Computed values

monoclinic Hf₃N₄ (001) surface (C2/m), 5.4 Å thick by HSE06 hybrid DFT -> ionization energy 5.52 eV
monoclinic Ag₂Ba₃Pd₇ (C2/m) by r2SCAN-L -> density of states within about 0.4 eV of the Fermi level 0.290 states/eV per atom
Zr4CuGa (P4/mcc) by r2SCAN meta-GGA -> energy of formation -0.31 eV/atom
PbCdSn2Se3S (Cm) by DFT (PBEsol) -> bulk modulus 57 GPa
rhombohedral CCr₂ (R3̄m) by PET-OMat-S (machine-learned potential) -> volume 9.8 Å³/atom
monoclinic Mo₆Nb₃W (P2₁/m) by DFT (PBEsol) -> elastic Debye temperature 430.1 K
monoclinic Pt₂Se₃Te (P2₁/m), sheet, 3L by rVV10 -> cleavage energy 0.63 J/m2
YNbN2 (P63/mmc) by r2SCAN meta-GGA (remark: doubtful: the gap is so narrow that the bands may be crossed or inverted) -> calculated smallest direct gap 0.429 eV
trigonal Cd₂HgSeTe₂ (P3m1), neutral Hg vacancy defect (site 1 of 2), 36-atom simulation cell by DFT-LDA -> largest spin moment on one atom 0.000 μB
HCoO2 (R-3m), (10-10) surface, 6.6 Å film by r2SCAN meta-GGA -> distance between the film's outermost nuclei 6.086 Å, shortest distance between two atoms 0.973 Å
tetragonal Rh₂V₃ (101) surface (I4/mmm), 8.6 Å thick by HISS -> calculated band gap 0.00 eV
In4AsSb3 (Pm), neutral Sb-on-In antisite (site 1 of 4), 32-atom cell, from the pure elements by DFT (PBEsol) (remark: doubtful) -> defect formation energy 1.23 eV
tetragonal Al₃CuPd₂ (101) surface (P4/mmm), 8.6 Å thick by DFT (PBEsol) -> surface energy 1.88 J/m2
tetragonal HfLaRh₂ (P4/mmm), neutral Rh vacancy defect, 32-site supercell, all Δμ = 0 relative to the elemental phases by HSE06 hybrid DFT (remark: doubtful: it includes the strain energy of another functional's geometry) -> defect formation energy 2.21 eV
monoclinic C₅Ta₃V₂ (100) surface (C2/m), 4.4 Å thick by r2SCAN+SOC -> density of states within about 0.2 eV of the Fermi level 0.486 states/eV per atom
Ag5Cu3 (I4mm) by HSE06 hybrid DFT -> density of states within about 0.2 eV of the Fermi level 0.214 states/eV per atom
ramsdellite TiO2 (Pnma), Lu substituting for Ti, 1 in 8 by GAM -> net spin moment of the cell 0.999 μB, largest spin moment on one atom 0.576 μB
hexagonal AgGeSc (P6̄2m) by r2SCAN meta-GGA -> density of states within about 0.4 eV of the Fermi level 0.205 states/eV per atom
Pd2Ag2Al (I4/mmm), (110) surface, 6.1 Å film by HSE06 hybrid DFT -> work function 4.34 eV
tetragonal CdMg₃Pd₁₈Ta₂ (I4mm) by r2SCAN meta-GGA -> volume 15.3 Å³/atom
IrPt4Pd3 (C2/m), Au substituting for Pd (next to 4 Pd and 8 Pt), 1 in 12 by PET-OMat-S (machine-learned potential) -> substitution energy 0.23 eV
hexagonal GePtZr (112̄0) surface (P6₃mc), 4.3 Å thick by r2SCAN meta-GGA -> work function 4.49 eV
monoclinic Hf₂Se₄Te₂Ti (C2/m), sheet, 1 monolayer by HISS -> ionization energy 5.27 eV
CoPt4Ni (P4/mmm), (110) surface, 3.8 Å film by DFT (PBEsol) -> density of states within about 0.2 eV of the Fermi level 1.574 states/eV per atom, spin polarisation near the Fermi level -27.01 %, largest spin moment on one atom 2.088 μB
tetragonal GeNi₂Pt₂Si (P4mm), neutral Si vacancy defect, 24-site supercell, all Δμ = 0 relative to the elemental phases by optB88-vdW (remark: doubtful: it includes the strain energy of another functional's geometry) -> defect formation energy 2.33 eV
Pt4In (I4/m), (100) surface, 9.4 Å film by mBEEF -> work function 5.17 eV
tetragonal GeO₄Ti (100) surface (I4̄m2), 7.4 Å thick by DFT (PBEsol) -> calculated smallest direct gap 3.156 eV
cubic BaF₈Ra₃ (Pm3̄m) by r2SCAN+D3(BJ) -> mean electron mass 0.46 m_e
tetragonal HgO₂Rb₂ (110) surface (I4/mmm), 5.8 Å thick by HSE06 hybrid DFT -> ionization energy 4.54 eV
VHfTaC3 (I4mm), (110) surface, 8.8 Å film by DFT (PBEsol) -> work function 3.67 eV
HfPt2NiSi4 (Pm), neutral Pt vacancy (10-fold site), 32-atom cell by v2-sregTM -> density of states within about 0.4 eV of the Fermi level 0.370 states/eV per atom
C40 Si₂Ti (P6₂22) by WC -> density of states within about 0.2 eV of the Fermi level 0.427 states/eV per atom